When La8AsSe4S3 in R-3m is calculated with r²SCAN, the density of electronic states g(E) within roughly 0.4 eV on either side of the Fermi level is 0.501 states/eV per atom.
When silicon incorporated on the tin sublattice (Si_Sn) in Sc-Zr-Sn compound ScZr3Sn2 in P-4m2 (1 out of 8) is calculated with r²SCAN, the density of electronic states g(E) within roughly 0.4 eV on either side of the Fermi level is 0.805 states/eV per atom.
We ran DFT-LDA on Ti6PtNiSi8 (titanium platinum nickel silicide) in Pm and found that its density of electronic states g(E) within roughly 0.4 eV on either side of the Fermi level is 0.605 states/eV per atom.
We ran r2SCAN-L on Ni substituting for Co in CoAuSn6 in R-3 (1 in 4) and found that its density of electronic states g(E) within roughly 0.4 eV on either side of the Fermi level is 0.475 states/eV per atom.
When a neutral vacancy on the niobium sublattice (V_Nb) (site 2 of 4) in Nb3As2P in Imm2 (cell size N_atoms = 36) is calculated with r²SCAN, the density of electronic states g(E) within roughly 0.4 eV on either side of the Fermi level is 0.429 states/eV per atom.
When ordered Hf0.25Zr0.25Ti0.5NiSi in Cm is calculated with r²SCAN, the density of electronic states g(E) within roughly 0.4 eV on either side of the Fermi level is 0.596 states/eV per atom and the E_mix (ref. HfTiNi2Si2 and ZrTiNi2Si2, both Amm2) is 0.302 meV atom⁻¹.
When the Ir-Co-Ni compound IrCo10Ni3 in P3m1 is calculated with DFT-LDA, the density of electronic states g(E) within roughly 0.4 eV on either side of the Fermi level is 1.225 states/eV per atom, the spin polarization near E_F is -33.05 % and the largest local spin magnetic moment μ_spin is 1.616 μB.
We ran GGA-PBEsol on the neutral hydrogen interstitial (H_i) in Ge2Si5C in Amm2 (cell size N_atoms = 32) and found that its density of electronic states g(E) within roughly 0.4 eV on either side of the Fermi level is 0.165 states/eV per atom.
We ran GGA-PBEsol on a neutral vacancy on the nickel sublattice (V_Ni) (next to 4 Cu and 8 Ni) in Ni-Cu compound Ni3Cu in C2/m (cell size N_atoms = 36) and found that its density of electronic states g(E) within roughly 0.4 eV on either side of the Fermi level is 1.357 states/eV per atom, its spin polarization near E_F is -51.68 % and its largest local spin magnetic moment μ_spin is 0.563 μB.
When nickel incorporated on the iridium sublattice (Ni_Ir) in La-Ir-Pd compound La2IrPd in Fm-3m (1 out of 8) is calculated with v2-sregTM, the density of electronic states g(E) within roughly 0.4 eV on either side of the Fermi level is 0.646 states/eV per atom.
When the Ti-Mo-Co compound Ti6MoCo5 in C2/m is calculated with HSE (remark: doubtful: the cells may be in different spin or electronic states, so their differences needn't come from the stated change), the density of electronic states g(E) within roughly 0.4 eV on either side of the Fermi level is 0.627 states/eV per atom.
When tin incorporated on the silicon sublattice (Sn_Si) in ordered AgGe0.5Si0.5Te2 in Fmm2 (16.7% Sn doping) is calculated with r²SCAN, the density of electronic states g(E) within roughly 0.4 eV on either side of the Fermi level is 0.110 states/eV per atom.
When the Ir-Zn-Sn compound Ir8ZnSn15 in F-43m is calculated with GGA-PBEsol, the density of electronic states g(E) within roughly 0.4 eV on either side of the Fermi level is 0.462 states/eV per atom.
We ran GGA-PBEsol on bismuth incorporated on the iron sublattice (Bi_Fe) (13-fold site) in Fe-Al compound Fe5Al8 in I-43m (1 out of 10) and found that its density of electronic states g(E) within roughly 0.4 eV on either side of the Fermi level is 0.643 states/eV per atom, its spin polarization near E_F is -37.43 %, its net spin magnetic moment per cell is 9.911 μB and its largest local spin magnetic moment μ_spin is 1.705 μB.
We ran r2SCAN+rVV10 on Ta substituting for In in Bi2Te3-type In2Te3 in R-3m (1 in 14) and found that its density of electronic states g(E) within roughly 0.4 eV on either side of the Fermi level is 0.220 states/eV per atom.
We ran r2SCAN+rVV10 on the Co-Pt compound Co7Pt in Fm-3m and found that its density of electronic states g(E) within roughly 0.4 eV on either side of the Fermi level is 0.851 states/eV per atom, its spin polarization near E_F is -71.07 % and its largest local spin magnetic moment μ_spin is 1.988 μB.